Computed values

w-BN in P6$_3$mc, under biaxial strain of -2% in the (10-10) plane | non-SCC DFTB (tight binding) | computed band gap E$_g$: 8.6 eV [experiment: unstrained BN (h-BN, P63/mmc): band gap 5.97 eV (approximate)]
Ni$_4$GePt in P-6m2, cell parameters taken from Ni$_4$GeSi | LDA (VWN) | computed band gap E$_g$: 0.0 eV
IrMnSi in Pnma | DFT-PBE | computed band gap E$_g$: 0.0 eV
Sr3ZrTi2O9 in P4/mmm | PBE0 | computed band gap E$_g$: 4.0 eV